Calculated properties

| Crystal | Case | Method | Remark | Result |
|---|---|---|---|---|
| a-Al<sub>2</sub>O<sub>3</sub> (7.2 OH/nm²) | N atom (in C16H41N4Ta; bonded to C and Ta) of reacted Ta(NtBu)(NEt2)3 (turned into C16H41N4Ta (with H2 from the slab, on O)), 0.45 nm⁻² coverage | r2SCAN+rVV10 | one small patch, and a learned potential made the glass; the surface is metastable, as it has a lower form; other products may be lower | bond length N-C 1.44 Å; bond length N-Ta 1.80 Å; height above the adsorbate-free surface's top heavy atom 3.1 Å |
| Cu(111) (clean surface) | N atom (bonded to 3 C and Al) of intact adsorbed AlH3(NMe3), 1.14 nm⁻² coverage | r2SCAN+rVV10 | at best metastable, as a reacted form is lower | bond length N-C 1.48 Å; bond length N-Al 2.07 Å; height above the adsorbate-free surface's top heavy atom 3.6 Å |
| adsorbate-free Ge(100) with buckled Ge-Ge dimers in a p(2×2) arrangement | N atom (bonded to 2 C and Ti; one of 2 alike) of intact adsorbed Ti(NMe2)4, 0.78 nm⁻² coverage | r2SCAN+rVV10 | - | bond length N-C 1.45 Å; bond length N-Ti 1.93 Å; height above the adsorbate-free surface's top heavy atom 3.6 Å |
| hydroxyl-covered hexagonal La<sub>2</sub>O<sub>3</sub>(0001) bearing 10.0 OH groups per square nanometer | N atom (in C6H17N2OZr; bonded to 2 C and Zr; one of 2 alike) of the adsorbed product of the step O-Zr(NEtMe)3* + H2O → O-Zr(NEtMe)2(OH)* + HNEtMe (earlier: Zr(NEtMe)4 binds at O-H and loses NEtMe as HNEtMe), 0.83 nm⁻² coverage | r2SCAN+rVV10 | one of several forms of this termination; the surface is metastable, as it has a lower form; the product may have lower forms | bond length N-C 1.45 Å; bond length N-Zr 2.11 Å; height above the adsorbate-free surface's top heavy atom 2.9 Å |